First-principles data

With DFT (LDA), we obtain for scheelite-type NaO4I in I41/a (+3% biaxial strain in the (001) plane, other dimensions held) a computed E_g of 1.81 eV.
With vdW-DF-cx, we obtain for ZrVWC2 in R3m (+2.4% biaxial strain in the (0001) plane) a computed E_g of 0.00 eV.
Calculations on HfW in Pm3̄m (biaxially strained by +2.4% in the (110) plane) with DFT (PBEsol) yield a computed E_g of 0.00 eV.
With DFT (PBEsol), we obtain for Ca₆SnGeO₂ in P4/mmm (P4/mmm chemical order, 67% hetero-pairs) a computed E_g of 0.00 eV.
With DFT (PBEsol), we obtain for MnCoPtPd in Pmm2 (-1.5% uniaxial strain along [100], other dimensions held) a computed E_g of 0.00 eV.
With PBE+D3(BJ), we obtain for HfTaSSe₃ in P3m1 a computed E_g of 0.00 eV.
Calculations on InGa₂As₃ in I4̄m2 with DFT (r2SCAN) yield a computed E_g of 0.50 eV.
Calculations on InGaAlSb₃ in Imm2 (biaxially strained by +2% in the (100) plane) with LAK yield a computed E_g of 0.53 eV.
Calculations on Sc₄InAl₂GaN₈ in P2/m with HSE03 yield a computed E_g of 1.82 eV.
Calculations on a sheet of In2SeS with DFT (r2SCAN) yield a computed E_g of 2.07 eV.
Calculations on SrTi₂SnO₆ in P4/mmm with HSE03 yield a computed E_g of 2.34 eV.
Calculations on TiSnSe₄ in Imma with SCAN yield a computed E_g of 0.00 eV.
Calculations on Mo₂TiN₃ in P3̄m1 (at p = 1.5 GPa) with rSCAN yield a computed E_g of 0.00 eV.
With rSCAN, we obtain for B31 nickel monosilicide (biaxially strained by +1.2% in the (001) plane) a computed E_g of 0.00 eV. As measured, unstrained NiSi (Pnma) has a band gap of 0 eV (metallic, no gap).
With DFT (PBE), we obtain for HfSi3C4 in P3m1 a computed E_g of 0.87 eV.
Calculations on NaAgLi₂H₈N₄ in C2 (uniaxial strain ∥ [001]: +2.4%) with HSE06@PBE yield a computed E_g of 3.50 eV.